Calculated properties

Task: estimate the HSE06 hybrid DFT result for orthorhombic TiWO₄ (Cmmm).
Answer: sizes of the largest moments within atomic spheres (W) 0.79 μB

Q: What does r2SCAN+U give for trigonal Sr₃Mn₂RuO₉ (P-3m1)?
A: The plasma frequency is 2.35 eV, the rms Fermi velocity is 5.23 ×10⁵ m/s, the resistivity times mean free path is 48.9 ×10⁻¹⁶ Ω m², the lowest plasma frequency is 2.32 eV, the highest plasma frequency is 2.41 eV and the resistivity times mean free path along best axis is 45.5 ×10⁻¹⁶ Ω m².